[r²SCAN] AlZnCuRu [Pmmm]: number of 3p electrons per aluminum atom in filled states = 2.4, band center ε_3p − EF of occupied Al states = -4.45 eV
[r2SCAN+rVV10] Ga₃FeFr₄S₈ [P1]: number of 3d electrons per iron atom in filled states = 6.2, normalized first moment of the occupied Fe 3d projected density of states about the VBM = -3.60 eV, number of 4s electrons per gallium atom in filled states = 0.9, normalized first moment of the occupied Ga 4s projected density of states about the VBM = -7.31 eV, number of 4p electrons per gallium atom in filled states = 1.7, number of 3p electrons per sulfur atom in filled states = 4.8
[r²SCAN] Rh₃Mg₃Sc [Cmmm]: number of 3d electrons per scandium atom in filled states = 1.8, band center ε_3d − EF of occupied Sc states = -2.34 eV, number of 4d electrons per rhodium atom in filled states = 8.8, band center ε_4d − EF of occupied Rh states = -2.18 eV
[r²SCAN] Pd₂NiSc₃ [P-3m1]: number of 3d electrons per scandium atom in filled states = 1.8, band center ε_3d − EF of occupied Sc states = -2.36 eV, number of 3d electrons per nickel atom in filled states = 8.9, band center ε_3d − EF of occupied Ni states = -1.92 eV, number of 4d electrons per palladium atom in filled states = 9.3, band center ε_4d − EF of occupied Pd states = -3.84 eV
[r²SCAN] Ni₂₁Sb₂P₆ [Fm-3m]: number of 3d electrons per nickel atom in filled states = 8.9, band center ε_3d − EF of occupied Ni states = -2.27 eV, number of 5s electrons per antimony atom in filled states = 1.7, band center ε_5s − EF of occupied Sb states = -10.67 eV, number of 5p electrons per antimony atom in filled states = 3.5, band center ε_5p − EF of occupied Sb states = -4.97 eV
[r²SCAN] AuZr6N4 [Cmcm]: number of 5d electrons per gold atom in filled states = 9.4, band center ε_5d − EF of occupied Au states = -5.61 eV, number of 4d electrons per zirconium atom in filled states = 2.7, band center ε_4d − EF of occupied Zr states = -3.16 eV, number of 2p electrons per nitrogen atom in filled states = 4.1, band center ε_2p − EF of occupied N states = -5.11 eV
[r2SCAN+rVV10] InOF [Pmmn]: number of 5s electrons per indium atom in filled states = 0.5, normalized first moment of the occupied In 5s projected density of states about the VBM = -4.93 eV, number of 5p electrons per indium atom in filled states = 0.6, normalized first moment of the occupied In 5p projected density of states about the VBM = -3.32 eV, number of 2p electrons per oxygen atom in filled states = 4.9, normalized first moment of the occupied O 2p projected density of states about the VBM = -1.77 eV
[r2SCAN+rVV10] C₁₀H₈Cl₂N₂OPb [C2]: number of 6p electrons per lead atom in filled states = 1.0, normalized first moment of the occupied Pb 6p projected density of states about the VBM = -2.67 eV, number of 2p electrons per carbon atom in filled states = 2.8, normalized first moment of the occupied C 2p projected density of states about the VBM = -5.18 eV, number of 2p electrons per oxygen atom in filled states = 4.5, normalized first moment of the occupied O 2p projected density of states about the VBM = -2.94 eV
[r²SCAN] Sn₄Pd₁₅Y [P4/mmm]: number of 4d electrons per yttrium atom in filled states = 2.0, band center ε_4d − EF of occupied Y states = -2.77 eV, number of 4d electrons per palladium atom in filled states = 9.4, band center ε_4d − EF of occupied Pd states = -2.75 eV, number of 5s electrons per tin atom in filled states = 1.4, band center ε_5s − EF of occupied Sn states = -7.56 eV
[r2SCAN+rVV10] TlRbB₂Cl₈ [P-3]: number of 4p electrons per rubidium atom in filled states = 6.0, normalized first moment of the occupied Rb 4p projected density of states about the VBM = -8.75 eV, number of 6s electrons per thallium atom in filled states = 2.0, normalized first moment of the occupied Tl 6s projected density of states about the VBM = -2.46 eV, number of 6p electrons per thallium atom in filled states = 0.6, number of 2p electrons per boron atom in filled states = 2.1
[r²SCAN] La2IrAg [P21/m]: number of 5d electrons per lanthanum atom in filled states = 2.2, band center ε_5d − EF of occupied La states = -2.25 eV, number of 4f electrons per lanthanum atom in filled states = 0.2, band center ε_4f − EF of occupied La states = -2.08 eV, number of 5d electrons per iridium atom in filled states = 8.0, band center ε_5d − EF of occupied Ir states = -2.57 eV
[r²SCAN] half-Heusler BiPdDy: number of 5d electrons per dysprosium atom in filled states = 2.0, normalized first moment of the occupied Dy 5d projected density of states about the VBM = -2.88 eV, number of 4d electrons per palladium atom in filled states = 9.3, normalized first moment of the occupied Pd 4d projected density of states about the VBM = -3.84 eV, number of 6s electrons per bismuth atom in filled states = 1.6, normalized first moment of the occupied Bi 6s projected density of states about the VBM = -11.65 eV
[r²SCAN] KSrNb2O6F [Immm]: number of 3p electrons per potassium atom in filled states = 6.0, normalized first moment of the occupied K 3p projected density of states about the VBM = -11.64 eV, number of 4d electrons per niobium atom in filled states = 2.6, normalized first moment of the occupied Nb 4d projected density of states about the VBM = -3.73 eV, number of 2p electrons per oxygen atom in filled states = 4.9, normalized first moment of the occupied O 2p projected density of states about the VBM = -2.34 eV
[r2SCAN+rVV10] C₂₆H₂₆BrN₃O₃ [P1]: number of 2p electrons per carbon atom in filled states = 2.7, normalized first moment of the occupied C 2p projected density of states about the VBM = -4.76 eV, number of 1s electrons per hydrogen atom in filled states = 0.7, normalized first moment of the occupied H 1s projected density of states about the VBM = -5.03 eV, number of 2p electrons per oxygen atom in filled states = 4.4, normalized first moment of the occupied O 2p projected density of states about the VBM = -3.78 eV
[r2SCAN+rVV10] LaRuSb3 [Pbcm]: number of 5s electrons per antimony atom in filled states = 1.6, band center ε_5s − EF of occupied Sb states = -9.62 eV, number of 5p electrons per antimony atom in filled states = 3.3, band center ε_5p − EF of occupied Sb states = -3.21 eV
[r2SCAN+U] Fe₂GdRaO₅ [P4/mmm]: number of 5d electrons per gadolinium atom in filled states = 1.3, normalized first moment of the occupied Gd 5d projected density of states about the VBM = -4.62 eV, number of 4f electrons per gadolinium atom in filled states = 7.1, normalized first moment of the occupied Gd 4f projected density of states about the VBM = -4.48 eV, number of 3d electrons per iron atom in filled states = 5.9, normalized first moment of the occupied Fe 3d projected density of states about the VBM = -6.03 eV